Relaxed structures from a DFT study of these cases:
- an O vacancy with added Cl near the interface of Al2O3 on Si(001)
- an O vacancy near the interface of Al2O3 on Si(001)

They can include metastable forms and reference structures, such as a clean host or a free molecule. Learned potentials proposed many of the starting structures, and made any amorphous part.

A periodic cell (Al54ClH4O92Si104, charge -1), relaxed in r2SCAN:
255
Lattice="10.8885 0 0 0 10.8885 0 0.0498 0.3116 31.9149" pbc="T T T"
O 1.402 4.187 0.065
O 3.986 7.049 0.111
Si 8.343 2.561 0.537
Si 0.211 5.267 0.546
Si 5.074 5.891 0.539
Si 5.975 10.402 0.495
Si 7.693 8.72 0.636
Si 10.669 0.43 0.664
Si 2.521 3.138 0.718
Si 3.01 8.22 0.73
Si 6.838 1.306 1.833
Si 1.352 6.923 1.827
Si 9.524 4.134 1.88
Si 6.762 6.936 1.85
Si 9.463 9.661 1.856
Si 1.386 1.506 1.979
Si 4.072 4.297 1.983
Si 4.283 9.64 2.008
Si 2.791 0.096 3.24
Si 5.468 2.784 3.156
Si 8.151 5.541 3.169
Si 10.868 8.268 3.174
Si 8.166 0.083 3.339
Si 10.842 2.808 3.331
Si 2.667 5.603 3.322
Si 5.496 8.218 3.384
Si 4.102 1.475 4.604
Si 6.806 4.16 4.55
Si 9.503 6.903 4.567
Si 1.363 9.615 4.557
Si 9.516 1.442 4.687
Si 1.334 4.189 4.653
Si 4.061 6.9 4.684
Si 6.837 9.587 4.711
Si 0.013 0.058 5.975
Si 5.424 0.082 5.994
Si 2.71 2.802 5.978
Si 8.135 2.823 5.982
Si 5.436 5.491 5.962
Si 10.845 5.544 5.977
Si 8.184 8.214 6.027
Si 2.687 8.268 5.984
Si 6.784 1.446 7.343
Si 4.076 4.147 7.333
Si 1.337 6.892 7.338
Si 1.352 1.423 7.352
Si 9.499 4.169 7.353
Si 6.786 6.843 7.357
Si 4.045 9.601 7.36
Si 9.546 9.594 7.351
Si 5.413 2.787 8.702
Si 10.851 2.777 8.707
Si 2.705 5.507 8.675
Si 8.139 5.494 8.738
Si 5.403 8.209 8.709
Si 10.877 8.234 8.714
Si 2.682 10.938 8.734
Si 8.154 10.958 8.682
Si 1.344 4.152 10.037
Si 6.785 9.593 10.032
Si 4.061 1.416 10.052
Si 9.476 1.415 10.094
Si 6.781 4.108 10.088
Si 4.053 6.818 10.09
Si 9.508 6.888 10.061
Si 1.307 9.576 10.114
Si 2.686 2.762 11.386
Si 10.86 5.507 11.389
Si 2.666 8.172 11.435
Si 8.135 8.246 11.408
Si 5.451 10.969 11.398
Si 8.093 2.738 11.491
Si 5.44 5.453 11.461
Si 10.789 10.915 11.478
Si 1.286 1.439 12.743
Si 9.478 4.179 12.737
Si 4.088 9.567 12.67
Si 4.111 3.998 12.781
Si 1.288 6.822 12.827
Si 6.84 6.852 12.772
Si 6.755 1.348 12.92
Si 9.377 9.589 12.893
Si 2.733 5.363 14.03
Si 5.46 8.253 14.039
Si 2.687 10.893 13.965
Si 10.758 2.788 14.082
Si 8.173 5.503 14.183
Si 10.709 8.158 14.188
Si 5.393 2.676 14.323
Si 8.045 10.91 14.416
Si 4.116 6.813 15.228
Si 1.257 9.626 15.293
Si 1.337 4.069 15.39
Si 3.931 1.146 15.583
Si 9.358 1.654 15.634
Si 6.905 4.076 15.556
Si 9.483 6.783 15.749
Si 6.569 9.426 15.772
Si 2.588 8.083 16.405
Si 0.337 0.535 16.481
Si 2.094 2.162 16.573
Si 5.627 5.697 16.632
Si 0.466 5.734 16.767
Si 8.735 3.602 17.053
O 1.558 7.002 17.106
Si 7.846 7.931 17.131
Si 4.736 10.342 17.171
Cl 6.63 1.172 17.449
O 3.609 8.925 17.475
H 4.737 5.091 17.643
O 6.703 6.688 17.573
H 0.157 11.039 17.923
O 2.293 2.318 18.231
O 0.544 5.064 18.269
O 8.415 8.676 18.462
O 8.199 3.332 18.582
O 4.542 10.684 18.791
Al 1.78 0.863 19.32
Al 1.221 3.632 19.254
O 1.873 9.979 19.347
O 5.345 7.92 19.44
Al 3.606 8.756 19.383
Al 7.187 1.017 19.533
O 2.663 4.694 19.527
Al 6.293 6.43 19.585
O 8.875 0.637 19.717
O 0.464 2.054 19.697
Al 1.288 6.078 19.716
O 5.599 4.837 19.781
O 7.96 5.793 19.823
O 2.327 7.555 19.864
Al 8.669 9.67 19.957
Al 7.493 3.96 20.136
O 10.782 7.212 20.127
O 6.828 10.288 20.331
O 6.539 2.357 20.386
Al 0.949 8.769 20.359
Al 4.058 4.534 20.529
O 2.974 1.13 20.599
Al 9.926 1.716 20.647
O 0.495 4.682 20.627
Al 4.467 11.067 20.575
Al 9.155 6.755 20.687
O 10.304 9.688 20.719
Al 5.95 8.724 21.017
O 4.218 9.398 21
O 8.179 8.259 21.112
O 9.112 3.234 21.158
O 4.224 3.173 21.643
O 6.071 6.869 21.573
O 3.451 5.602 21.932
O 6.974 4.159 22.036
O 5.22 0.826 22.057
O 10.669 0.994 22.064
Al 2.954 1.991 22.124
Al 5.892 2.585 22.122
Al 10.477 4.536 22.111
O 1.441 9.223 22.111
O 9.128 5.785 22.202
O 1.636 3.153 22.441
Al 10.73 10.089 22.491
Al 4.716 6.578 22.637
O 6.289 9.224 22.788
O 7.412 1.76 22.932
Al 8.402 3.192 22.935
Al 2.234 4.742 22.922
Al 8.238 8.555 22.903
O 0.767 5.689 23.049
Al 6.718 11.014 22.964
Al 7.312 5.65 23.063
O 10.038 8.389 23.174
O 2.257 0.934 23.342
O 8.418 10.322 23.271
O 10.146 3.262 23.422
O 4.048 7.986 23.361
Al 2.511 8.828 23.411
Al 0.528 1.915 23.48
O 5.566 5.645 23.851
Al 0.071 7.075 23.939
O 7.703 7.217 23.934
O 5.34 2.824 23.988
O 8.02 4.422 24.28
Al 5.046 9.235 24.307
O 10.859 10.838 24.253
O 3.052 4.263 24.408
O 1.515 7.918 24.575
O 5.801 10.894 24.566
Al 4.813 4.333 24.667
O 3.257 9.814 24.756
Al 9.237 10.533 24.842
Al 2.176 0.5 25.085
Al 5.12 1.501 25.094
O 1.092 2.139 25.279
O 10.303 6.229 25.352
Al 8.931 5.119 25.577
Al 7.463 7.729 25.634
O 3.489 1.652 25.688
O 5.782 8.339 25.666
O 8.618 9.094 25.695
Al 2.378 3.239 25.813
O 8.627 0.65 26.195
Al 2.071 8.514 26.186
O 7.771 6.147 26.434
O 4.56 4.434 26.455
O 1.493 10.29 26.456
O 5.931 2.085 26.562
O 1.895 4.962 26.562
O 9.922 4.279 26.803
O 3.531 7.498 26.756
Al 0.327 5.812 26.91
Al 3.44 5.768 27.045
Al 7.407 1.421 27.165
O 0.865 7.582 27.177
Al 5.246 8.162 27.421
Al 8.282 9.81 27.355
Al 4.775 2.929 27.657
O 2.808 2.952 27.716
O 7.318 8.343 27.692
Al 0.46 10.91 27.755
Al 9.724 3.03 27.984
O 9.988 9.773 27.959
O 8.014 2.702 28.161
Al 7.668 6.638 28.166
O 7.098 10.943 28.212
O 10.663 1.569 28.329
O 5.717 6.601 28.277
O 4.726 9.478 28.37
O 9.496 6.923 28.512
Al 10.692 8.179 28.469
O 0.559 5.277 28.679
O 4.484 1.409 28.765
Al 1.956 4.247 28.823
O 3.365 5.338 28.826
Al 2.755 1.597 28.933
O 5.65 3.834 28.932
O 1.852 10.991 28.948
Al 5.496 10.804 29.111
O 8.005 5.273 29.294
Al 5.045 5.448 29.408
Al 7.327 3.681 29.516
Al 9.858 5.45 29.614
O 9.942 3.556 29.681
O 1.683 2.749 29.856
O 0.599 8.624 29.881
Al 10.894 2.12 30.174
Al 1.439 9.98 30.378
O 5.699 10.921 30.839
O 0.42 0.466 31.02
O 5.531 5.554 31.04
O 7.534 3.166 31.133
O 10.304 6.032 31.18
H 8.142 8.643 31.163
O 2.617 9.608 31.53
H 3.377 2.801 31.56
O 9.767 1.979 31.868

A periodic cell (Al54ClH4O92Si104, net moment 1 μB), relaxed in r2SCAN:
255
Lattice="10.8885 0 0 0 10.8885 0 0.0498 0.3116 31.9149" pbc="T T T"
O 1.427 4.207 0.052
O 4.003 7.055 0.111
Si 8.354 2.564 0.541
Si 0.226 5.275 0.539
Si 5.088 5.895 0.539
Si 5.986 10.41 0.491
Si 7.707 8.73 0.633
Si 10.679 0.428 0.67
Si 2.54 3.152 0.711
Si 3.024 8.226 0.724
Si 6.849 1.312 1.836
Si 1.365 6.932 1.822
Si 6.779 6.945 1.846
Si 9.542 4.14 1.875
Si 9.473 9.666 1.864
Si 1.403 1.517 1.97
Si 4.085 4.307 1.986
Si 4.295 9.648 2.003
Si 2.808 0.11 3.234
Si 5.484 2.795 3.156
Si 8.171 5.551 3.164
Si 10.885 8.276 3.173
Si 8.179 0.094 3.342
Si 10.861 2.818 3.326
Si 2.682 5.616 3.32
Si 5.512 8.229 3.378
Si 6.824 4.172 4.545
Si 4.118 1.487 4.601
Si 1.351 4.201 4.649
Si 9.521 6.913 4.565
Si 1.381 9.629 4.552
Si 9.534 1.455 4.683
Si 4.078 6.914 4.68
Si 6.851 9.597 4.709
Si 0.032 0.072 5.969
Si 5.442 0.096 5.991
Si 2.729 2.816 5.974
Si 8.155 2.838 5.978
Si 5.455 5.505 5.955
Si 10.865 5.558 5.975
Si 8.202 8.226 6.022
Si 2.706 8.284 5.979
Si 1.371 1.437 7.346
Si 6.804 1.462 7.338
Si 4.095 4.164 7.327
Si 1.357 6.909 7.333
Si 9.565 9.609 7.344
Si 9.519 4.184 7.35
Si 6.805 6.857 7.352
Si 4.064 9.617 7.356
Si 8.175 0.086 8.675
Si 5.435 2.806 8.695
Si 10.872 2.792 8.702
Si 2.727 5.525 8.669
Si 8.16 5.513 8.733
Si 5.424 8.225 8.703
Si 10.898 8.253 8.708
Si 2.703 10.956 8.729
Si 4.083 1.437 10.044
Si 1.366 4.17 10.029
Si 6.807 9.611 10.024
Si 9.498 1.429 10.089
Si 6.803 4.127 10.082
Si 4.076 6.838 10.085
Si 9.528 6.91 10.056
Si 1.33 9.594 10.108
Si 2.709 2.784 11.378
Si 10.883 5.527 11.379
Si 2.692 8.194 11.428
Si 8.155 8.269 11.404
Si 5.47 10.986 11.387
Si 8.116 2.756 11.482
Si 5.467 5.476 11.455
Si 10.815 10.935 11.475
Si 1.316 1.459 12.735
Si 9.499 4.199 12.725
Si 4.112 9.59 12.665
Si 4.133 4.025 12.772
Si 1.316 6.839 12.815
Si 6.86 6.881 12.77
Si 6.776 1.366 12.906
Si 9.404 9.607 12.89
Si 2.766 5.396 14.028
Si 5.486 8.287 14.04
Si 2.718 10.92 13.962
Si 10.803 2.83 14.066
Si 8.211 5.536 14.172
Si 10.745 8.173 14.177
Si 5.393 2.672 14.304
Si 8.042 10.915 14.409
Si 4.135 6.857 15.231
Si 1.288 9.644 15.282
Si 1.386 4.09 15.392
Si 6.844 4.157 15.5
Si 3.953 1.165 15.596
Si 9.438 1.618 15.583
Si 9.507 6.827 15.741
Si 6.58 9.449 15.794
Si 2.616 8.126 16.415
Si 0.389 0.535 16.492
Si 2.125 2.18 16.594
Si 5.622 5.756 16.659
Si 0.516 5.77 16.758
Si 8.523 3.394 16.967
O 1.585 7.029 17.102
Si 7.861 7.946 17.135
Si 4.744 10.375 17.198
Cl 6.742 1.178 17.434
O 3.619 8.971 17.511
O 6.734 6.704 17.561
H 4.747 5.122 17.664
H 0.159 11.032 17.922
O 0.51 5.056 18.234
O 2.278 2.315 18.252
O 8.244 3.409 18.546
O 8.443 8.675 18.459
O 4.605 10.819 18.787
Al 1.726 0.844 19.325
Al 1.171 3.619 19.256
O 1.861 9.959 19.341
O 5.312 7.89 19.427
Al 3.585 8.672 19.401
O 2.607 4.683 19.547
Al 7.132 0.939 19.569
O 8.838 0.617 19.726
O 0.405 2.039 19.66
Al 1.243 6.054 19.735
Al 6.264 6.408 19.671
O 5.553 4.824 19.786
O 7.936 5.767 19.851
O 2.296 7.52 19.872
Al 8.665 9.636 19.971
O 10.761 7.2 20.136
Al 7.517 3.937 20.156
O 6.841 10.209 20.321
O 6.547 2.352 20.353
Al 0.932 8.757 20.371
Al 4.018 4.517 20.536
O 2.89 1.119 20.622
O 0.408 4.667 20.596
Al 4.379 11.072 20.569
Al 9.893 1.689 20.651
Al 9.149 6.711 20.717
O 10.298 9.683 20.72
Al 5.916 8.722 21.018
O 4.188 9.392 20.962
O 8.191 8.217 21.124
O 9.082 3.205 21.155
O 4.192 3.14 21.629
O 6.031 6.874 21.557
O 3.437 5.585 21.942
O 5.23 0.798 22.001
O 10.674 0.982 22.05
O 6.955 4.144 22.041
Al 2.88 2.015 22.127
Al 5.872 2.565 22.105
Al 10.489 4.494 22.139
O 1.432 9.219 22.117
O 9.121 5.739 22.228
O 1.575 3.185 22.427
Al 10.712 10.081 22.495
Al 4.703 6.562 22.648
O 6.264 9.207 22.781
O 7.392 1.739 22.912
Al 8.38 3.17 22.943
Al 2.223 4.742 22.949
Al 8.229 8.533 22.908
O 0.757 5.687 23.045
Al 6.7 10.994 22.955
Al 7.313 5.614 23.101
O 10.031 8.38 23.182
O 8.4 10.304 23.255
O 2.232 0.958 23.361
O 10.116 3.223 23.436
O 4.03 7.976 23.353
Al 2.494 8.818 23.423
Al 0.484 1.868 23.521
O 5.557 5.625 23.852
O 7.686 7.198 23.937
O 5.326 2.805 23.974
Al 0.057 7.065 23.953
O 10.818 10.866 24.243
O 8.002 4.388 24.302
Al 5.03 9.227 24.308
O 3.047 4.228 24.406
O 1.501 7.912 24.586
O 5.788 10.888 24.551
Al 4.806 4.31 24.673
O 3.255 9.825 24.734
Al 9.202 10.533 24.837
Al 2.194 0.503 25.105
Al 5.12 1.494 25.099
O 1.084 2.126 25.307
O 10.288 6.209 25.355
Al 8.919 5.098 25.593
Al 7.447 7.718 25.645
O 3.493 1.651 25.709
O 5.764 8.327 25.663
O 8.598 9.09 25.683
Al 2.364 3.238 25.835
O 8.609 0.648 26.19
Al 2.047 8.493 26.207
O 7.756 6.131 26.435
O 1.485 10.276 26.448
O 4.544 4.422 26.458
O 1.886 4.969 26.535
O 5.93 2.086 26.561
O 9.916 4.264 26.813
O 3.515 7.49 26.763
Al 0.319 5.793 26.917
Al 3.423 5.757 27.055
Al 7.4 1.416 27.174
O 0.845 7.566 27.185
Al 5.231 8.152 27.423
Al 8.269 9.8 27.352
Al 4.764 2.919 27.661
O 2.787 2.956 27.734
O 7.31 8.328 27.678
Al 0.451 10.899 27.754
O 9.976 9.761 27.95
Al 9.719 3.017 27.997
O 8.008 2.691 28.174
Al 7.658 6.624 28.169
O 7.087 10.931 28.208
O 10.655 1.554 28.338
O 5.706 6.592 28.277
O 4.718 9.47 28.372
O 9.485 6.908 28.513
Al 10.675 8.169 28.477
O 0.558 5.26 28.682
O 4.473 1.399 28.759
O 3.354 5.332 28.838
Al 2.745 1.585 28.938
O 5.639 3.825 28.937
Al 1.951 4.235 28.879
O 1.843 10.978 28.942
Al 5.488 10.796 29.112
O 7.998 5.26 29.297
Al 5.038 5.441 29.413
Al 7.315 3.672 29.525
Al 9.852 5.438 29.619
O 9.943 3.546 29.69
O 1.68 2.726 29.883
O 0.588 8.618 29.883
Al 10.885 2.103 30.184
Al 1.436 9.97 30.377
O 5.703 10.927 30.838
O 0.418 0.452 31.027
O 5.537 5.551 31.041
O 7.538 3.163 31.142
O 10.311 6.032 31.176
H 8.164 8.655 31.162
O 2.627 9.606 31.519
H 3.406 2.824 31.555
O 9.775 1.975 31.874

A periodic cell (Al54ClH4O92Si104, net moment 1 μB), relaxed in r2SCAN:
255
Lattice="10.8885 0 0 0 10.8885 0 0.0498 0.3116 31.9149" pbc="T T T"
O 4.059 7.105 0.089
Si 8.38 2.582 0.547
Si 0.258 5.307 0.507
Si 5.125 5.93 0.522
Si 6.02 10.446 0.488
Si 7.755 8.782 0.623
Si 10.708 0.436 0.683
Si 2.587 3.211 0.666
Si 3.064 8.267 0.692
Si 6.881 1.349 1.841
Si 1.402 6.977 1.786
Si 6.829 6.987 1.817
Si 1.456 1.567 1.927
Si 9.59 4.174 1.855
Si 9.507 9.704 1.883
Si 4.122 4.357 1.972
Si 4.328 9.692 1.984
Si 5.536 2.86 3.142
Si 8.234 5.609 3.139
Si 2.865 0.179 3.212
Si 0.059 8.328 3.16
Si 8.227 0.153 3.343
Si 0.037 2.871 3.3
Si 2.728 5.681 3.296
Si 5.567 8.284 3.351
Si 6.885 4.242 4.524
Si 9.582 6.974 4.545
Si 1.443 9.698 4.531
Si 4.177 1.558 4.582
Si 1.406 4.266 4.625
Si 9.595 1.523 4.664
Si 4.131 6.98 4.654
Si 6.9 9.657 4.692
Si 0.101 0.151 5.946
Si 2.797 2.899 5.95
Si 5.522 5.586 5.929
Si 5.513 0.18 5.969
Si 8.229 2.92 5.957
Si 0.047 5.634 5.953
Si 8.272 8.304 5.996
Si 2.779 8.365 5.959
Si 1.442 1.524 7.317
Si 6.882 1.546 7.318
Si 4.165 4.251 7.302
Si 9.591 4.272 7.328
Si 6.875 6.947 7.321
Si 1.428 6.992 7.312
Si 4.14 9.71 7.329
Si 9.635 9.695 7.317
Si 2.787 0.17 8.696
Si 8.264 0.18 8.659
Si 0.071 2.892 8.673
Si 5.518 2.906 8.666
Si 2.813 5.624 8.651
Si 8.239 5.618 8.7
Si 5.515 8.335 8.671
Si 0.089 8.354 8.68
Si 4.169 1.539 10.011
Si 6.88 4.248 10.044
Si 1.454 4.263 10.009
Si 4.163 6.968 10.047
Si 9.602 7.022 10.027
Si 6.898 9.71 10.014
Si 9.595 1.536 10.062
Si 1.422 9.698 10.07
Si 0.089 5.654 11.333
Si 0.05 0.165 11.44
Si 5.555 0.209 11.357
Si 2.817 2.889 11.36
Si 8.207 2.884 11.426
Si 5.561 5.625 11.41
Si 2.791 8.324 11.402
Si 8.251 8.376 11.408
Si 1.458 1.54 12.73
Si 4.227 4.195 12.715
Si 9.588 4.332 12.664
Si 4.205 9.717 12.66
Si 6.862 1.516 12.837
Si 1.416 6.96 12.768
Si 6.933 7.002 12.783
Si 9.545 9.731 12.854
Si 2.867 0.15 14.032
Si 0.052 2.983 13.96
Si 2.858 5.541 13.999
Si 5.552 8.417 14.055
Si 5.496 2.864 14.218
Si 8.325 5.654 14.15
Si 0.023 8.314 14.151
Si 8.152 0.178 14.297
Si 1.48 4.207 15.348
Si 4.176 6.994 15.252
Si 9.613 1.736 15.419
Si 1.475 9.703 15.357
Si 6.919 4.307 15.478
Si 4.107 1.44 15.585
Si 9.605 7.001 15.662
Si 6.693 9.684 15.707
Si 0.491 0.63 16.396
Si 2.179 2.301 16.577
Si 5.724 5.931 16.631
Si 2.677 8.136 16.611
Si 0.512 5.82 16.713
Si 8.319 3.089 16.964
Si 7.958 8.144 17.019
O 1.571 7.021 17.138
Si 4.902 10.714 17.151
Cl 7.103 1.324 17.293
O 6.863 6.93 17.314
H 4.954 5.312 17.728
H 0.107 0.348 17.812
O 3.572 8.646 17.86
O 0.411 5.049 18.158
O 2.138 2.373 18.251
O 8.504 8.785 18.392
O 8.532 3.467 18.496
O 5.123 0.288 18.829
Al 0.944 3.629 19.245
Al 1.566 0.854 19.268
O 1.478 10.024 19.274
Al 3.717 8.185 19.518
Al 6.92 0.777 19.561
O 5.427 7.593 19.614
O 8.704 0.566 19.711
O 0.284 2.029 19.701
O 2.373 4.652 19.675
Al 1.089 6.049 19.736
O 5.287 4.727 19.819
O 7.887 5.571 19.901
O 2.207 7.444 20.028
Al 8.63 9.57 19.975
Al 6.223 6.11 20.051
O 10.655 7.236 20.076
Al 7.742 3.741 20.163
O 6.6 2.33 20.276
Al 0.841 8.782 20.361
O 6.887 10.059 20.398
O 0.067 4.733 20.504
Al 4.311 11.021 20.494
O 2.796 1.023 20.562
Al 3.818 4.42 20.599
Al 9.81 1.527 20.683
Al 9.152 6.533 20.734
O 4.226 9.317 20.791
O 10.168 9.632 20.83
Al 5.992 8.623 21.04
O 8.119 8.038 21.119
O 9.092 3.074 21.231
O 4.08 3.011 21.639
O 6.09 6.633 21.797
O 5.259 0.71 21.876
Al 2.661 1.988 22.041
Al 5.828 2.499 22.046
O 3.406 5.509 22.031
O 10.611 0.903 22.102
O 6.923 4.041 22.061
O 1.377 9.214 22.135
O 1.435 3.27 22.24
Al 10.503 4.342 22.166
O 9.085 5.618 22.284
Al 10.628 10.004 22.544
Al 4.659 6.448 22.788
O 6.201 9.107 22.785
O 7.36 1.647 22.895
Al 8.218 8.404 22.901
Al 6.668 10.906 22.898
Al 8.32 3.097 23.005
Al 2.168 4.686 22.994
Al 7.24 5.541 23.116
O 0.713 5.628 23.055
O 10.002 8.295 23.216
O 8.348 10.185 23.249
O 3.976 7.922 23.33
O 2.093 1.029 23.387
Al 2.435 8.754 23.421
O 10.065 3.117 23.529
Al 0.312 1.693 23.665
O 5.29 2.712 23.957
O 5.491 5.535 24.003
Al 10.904 6.982 23.977
O 7.652 7.119 23.976
O 7.934 4.311 24.342
Al 4.986 9.178 24.287
O 10.702 10.81 24.295
O 2.965 4.064 24.412
O 5.761 10.825 24.51
O 1.467 7.847 24.605
O 3.23 9.837 24.629
Al 4.73 4.173 24.706
Al 9.081 10.458 24.855
Al 2.194 0.449 25.117
Al 5.095 1.418 25.093
O 1.015 2.005 25.422
O 10.244 6.141 25.374
Al 8.861 5.045 25.608
O 3.469 1.586 25.731
Al 7.376 7.654 25.659
O 5.695 8.283 25.67
O 8.521 9.026 25.721
Al 2.296 3.156 25.888
O 8.544 0.601 26.195
Al 1.965 8.394 26.249
O 1.469 10.185 26.435
O 4.462 4.324 26.484
O 1.84 4.92 26.517
O 7.709 6.081 26.461
O 5.883 2.021 26.569
O 9.864 4.21 26.829
O 3.451 7.427 26.78
Al 0.271 5.713 26.929
Al 3.372 5.687 27.078
Al 7.35 1.362 27.192
O 0.773 7.49 27.212
Al 5.174 8.098 27.438
Al 8.214 9.732 27.387
Al 4.71 2.847 27.676
O 7.237 8.272 27.714
Al 0.41 10.854 27.72
O 2.711 2.9 27.767
Al 9.671 2.961 28.008
O 9.938 9.709 27.952
O 7.96 2.633 28.194
Al 7.604 6.571 28.187
O 7.04 10.874 28.223
O 10.605 1.498 28.347
O 5.637 6.521 28.262
O 4.668 9.412 28.4
O 9.424 6.869 28.546
Al 10.623 8.118 28.508
O 0.518 5.2 28.691
O 4.416 1.337 28.767
O 3.303 5.27 28.864
O 1.788 10.924 28.921
Al 2.689 1.526 28.958
O 5.586 3.759 28.957
Al 1.902 4.178 28.954
Al 5.443 10.745 29.127
O 7.95 5.204 29.302
Al 4.993 5.384 29.423
Al 7.267 3.62 29.538
Al 9.805 5.39 29.625
O 9.908 3.5 29.693
O 1.638 2.658 29.932
O 0.558 8.563 29.904
Al 10.836 2.047 30.189
Al 1.401 9.929 30.37
O 5.712 10.938 30.837
O 0.388 0.405 31.032
O 5.538 5.546 31.03
O 7.537 3.149 31.158
O 10.298 6.018 31.159
H 8.23 8.729 31.15
H 3.469 2.918 31.502
O 2.65 9.623 31.469
O 9.792 1.977 31.881
O 1.533 4.583 31.908
